PBEsol run on CdSiN2 (space group I-42d, No. 122), (001) in-plane biaxial strain of -1.2% finished: total energy per atom referenced to zero strain = 2.359 meV per atom, average in-plane normal stress (+ tensile, − compressive) = -2.655 GPa
PET-OMAD-S+D3(BJ) (machine-learned potential) run on Hg2Cd2Se3Te (space group Pm, No. 6), (100) in-plane biaxial strain of -0.75% finished: total energy per atom referenced to zero strain = 0.820 meV per atom, average in-plane normal stress (+ tensile, − compressive) = -0.597 GPa
PET-MAD-S 1.6 (machine-learned potential) run on ScAuAg (space group I4mm), -1% uniaxial strain along [110] finished: total energy per atom referenced to zero strain = 0.928 meV per atom, uniaxial stress (tension positive) = -1.610 GPa
PBEsol run on orthorhombic tridymite (silicon dioxide) (space group C2221, No. 20), (001) in-plane biaxial strain of +0.5% finished: total energy per atom referenced to zero strain = 0.140 meV per atom, average in-plane normal stress (+ tensile, − compressive) = 0.299 GPa
r2SCAN+D3(BJ) run on beta-indium monoselenide, -0.5% uniaxial strain parallel to [11-20] finished: total energy per atom referenced to zero strain = 0.141 meV per atom, uniaxial stress (tension positive) = -0.305 GPa
vdW-DF-cx run on tetragonal zircon BiVO4 (space group I41/amd), +0.75% biaxial strain in the (001) plane finished: total energy per atom referenced to zero strain = 0.913 meV per atom, average in-plane normal stress (+ tensile, − compressive) = 1.300 GPa
PET-OMAD-S (machine-learned potential) run on tetragonal germania, (110) in-plane biaxial strain of -2.25%, no out-of-plane cell relaxation finished: total energy per atom referenced to zero strain = 21.04 meV per atom, average in-plane normal stress (+ tensile, − compressive) = -16.74 GPa
r2SCAN run on mercury(II) molybdate (HgMoO4) (space group C2/c, No. 15), (100) in-plane biaxial strain of -2.4% finished: total energy per atom referenced to zero strain = 4.673 meV per atom, average in-plane normal stress (+ tensile, − compressive) = -2.373 GPa
MACE-MPA-0 (machine-learned potential) run on blue gold (AuIn2), (110) in-plane biaxial strain of +1%, no out-of-plane cell relaxation finished: total energy per atom referenced to zero strain = 1.728 meV per atom, average in-plane normal stress (+ tensile, − compressive) = 1.079 GPa
PBEsol run on Cu2CdGeSe3Te (space group Cm), +1% uniaxial strain along [010] finished: total energy per atom referenced to zero strain = 0.441 meV per atom, uniaxial stress (tension positive) = 0.585 GPa
r2SCAN run on Al5PBi2Sb2 (space group R3m), +1.6% biaxial strain in the (0001) plane, other dimensions held finished: total energy per atom referenced to zero strain = 5.937 meV per atom, average in-plane normal stress (+ tensile, − compressive) = 2.002 GPa
HSE06 run on CrB-type YGe, -3.6% uniaxial strain parallel to [100] (remark: doubtful) finished: total energy per atom referenced to zero strain = 11.55 meV per atom
LDA run on cesium lead tribromide (CsPbBr3) (space group R-3c, No. 167), (0001) in-plane biaxial strain of +3% finished: total energy per atom referenced to zero strain = 7.086 meV per atom, average in-plane normal stress (+ tensile, − compressive) = 1.049 GPa
r2SCAN+D3(BJ) run on ordered Hg0.8Zn0.2S (space group I-4m2, No. 119), +1% uniaxial strain parallel to [100] finished: total energy per atom referenced to zero strain = 0.360 meV per atom, uniaxial stress (tension positive) = 0.478 GPa
rVV10 run on Hf2SnS2Se4 (space group P3m1, No. 156), (0001) in-plane biaxial strain of +3%, no out-of-plane cell relaxation finished: total energy per atom referenced to zero strain = 18.68 meV per atom, average in-plane normal stress (+ tensile, − compressive) = 3.718 GPa
PBEsol run on vacancy-ordered double perovskite rubidium hexachlorostannate (space group Fm-3m, No. 225), -1% uniaxial strain parallel to [001] finished: total energy per atom referenced to zero strain = 0.120 meV per atom, uniaxial stress (tension positive) = -0.129 GPa
GFN1-xTB (tight binding) run on InGa2BAs4 (space group R3m, No. 160), (0001) in-plane biaxial strain of -2.4% finished: total energy per atom referenced to zero strain = 9.692 meV per atom, average in-plane normal stress (+ tensile, − compressive) = -3.141 GPa
MACE-MPA-0 (machine-learned potential) run on tungsten(VI) oxide (WO3) (space group P-421m, No. 113), (001) in-plane biaxial strain of +0.75% (remark: doubtful) finished: total energy per atom referenced to zero strain = 0.906 meV per atom, average in-plane normal stress (+ tensile, − compressive) = 1.307 GPa
PET-OMAD-S (machine-learned potential) run on InGa5Sb6 (space group R3), +1% biaxial strain in the (0001) plane finished: total energy per atom referenced to zero strain = 1.912 meV per atom, average in-plane normal stress (+ tensile, − compressive) = 1.020 GPa
PBEsol run on CuNbO3 (space group C2/m, No. 12), (100) in-plane biaxial strain of -3% finished: total energy per atom referenced to zero strain = 6.099 meV per atom, average in-plane normal stress (+ tensile, − compressive) = -2.387 GPa
r2SCAN run on ordered Mg0.5Zn0.5O (space group Cmmm, No. 65), (001) in-plane biaxial strain of +1.5% finished: total energy per atom referenced to zero strain = 2.436 meV per atom, average in-plane normal stress (+ tensile, − compressive) = 2.222 GPa
PBEsol run on wurtzite boron nitride, +2.4% uniaxial strain parallel to [1-100] finished: total energy per atom referenced to zero strain = 9.302 meV per atom, uniaxial stress (tension positive) = 20.97 GPa
MACE-MPA-0 (machine-learned potential) run on YCoAl5 (space group P4/mmm, No. 123), +2% uniaxial strain parallel to [100] finished: total energy per atom referenced to zero strain = 3.835 meV per atom, uniaxial stress (tension positive) = 3.550 GPa
MACE-MPA-0 (machine-learned potential) run on Sr6AlFeO2 (space group Fm-3m, No. 225), -1% uniaxial strain parallel to [111] finished: total energy per atom referenced to zero strain = 0.658 meV per atom, uniaxial stress (tension positive) = -0.749 GPa